First-principles data

r2SCAN on HSE06 geometries gives Y_Hf–Ta_Hf in HfO2 (No. 29) (charge -1, spin 1/2, about C1 symmetry, nucleus: O with 3 Hf at 2.13 to 2.25 Å and 1 Ta at 2.14 Å, 2.14 Å from the atom with the most spin) (remark: the electron may be partly the host's own; the sign means little, as η is near 1) an electric quadrupole interaction constant eQV_zz/h of O-17 of 1.03 MHz.

r2SCAN on HSE06 geometries gives F on O's site next to Ga on Al's site in alpha-Al2O3 (R-3c) (charge 0, spin 1/2, about C1 symmetry, nucleus: O with 3 Al at 1.81 to 1.93 Å and 1 Ga at 2.25 Å, 2.25 Å from the atom with the most spin) (remark: this charge is never the stable one) an electric quadrupole interaction constant eQV_zz/h of O-17 of 2.32 MHz and a local spin population from Voronoi analysis of 0.064 electrons.